Calculated properties

Within rev-vdW-DF2, perovskite europium titanate in Pm-3m is found to have a site-resolved spin magnetic moment of Eu of 6.61 Bohr magnetons.
EuCdGeSe4 in Ama2 was studied in BLYP, where its site-resolved spin magnetic moment of Eu equals 6.84 Bohr magnetons.
LiEuPSe4 in Ama2 was studied in GGA-PBE, where its site-resolved spin magnetic moment of Eu equals 6.75 Bohr magnetons.
the europium zinc phosphide EuZn2P2 in P-3m1 was studied in DFT-LDA, where its site-resolved spin magnetic moment of Eu equals 6.65 Bohr magnetons.
KEuPSe4 in P21/m was studied in vdW-DF3-opt2, where its site-resolved spin magnetic moment of Eu equals 6.73 Bohr magnetons.
Within PBE0, rock salt europium telluride is found to have a site-resolved spin magnetic moment of Eu of 6.96 Bohr magnetons. As measured, it has an ordered moment of 6.94 μB (NaCl type, for Eu, extrapolated to 0 K).
Within BEEF-vdW, the europium cadmium phosphide EuCd2P2 in P-3m1 is found to have a site-resolved spin magnetic moment of Eu of 6.84 Bohr magnetons.
the barium europium zinc oxide BaEu2ZnO5 in Pnma was studied in B3LYP, where its site-resolved spin magnetic moment of Eu equals 5.91 Bohr magnetons.
europium hexaboride in Pm-3m was studied in AM05, where its site-resolved spin magnetic moment of Eu equals 6.62 Bohr magnetons.
Within revPBE+D3, rock salt europium sulfide is found to have a site-resolved spin magnetic moment of Eu of 6.69 Bohr magnetons.
Within HSE, KEuGeS4 in P21 is found to have a site-resolved spin magnetic moment of Eu of 6.15 Bohr magnetons.
tetragonal europium orthovanadate in I41/amd was studied in optB86b-vdW, where its site-resolved spin magnetic moment of Eu equals 6.01 Bohr magnetons.
Within B3LYP, europium diselenide in I4/mcm is found to have a site-resolved spin magnetic moment of Eu of 6.93 Bohr magnetons.
the europium ruthenium antimonide EuRu4Sb12 in Im-3 was studied in DFT-LDA, where its site-resolved spin magnetic moment of Eu equals 6.77 Bohr magnetons.
Eu3In2P4 in Pnnm was studied in PBE0, where its site-resolved spin magnetic moment of Eu equals 6.90 Bohr magnetons.
europium in Im-3m was studied in rev-vdW-DF2, where its site-resolved spin magnetic moment of Eu equals 7.03 Bohr magnetons. As measured, Eu (bcc, Im-3m) has an ordered moment of 5.9 μB (for Eu, helicoidal structure).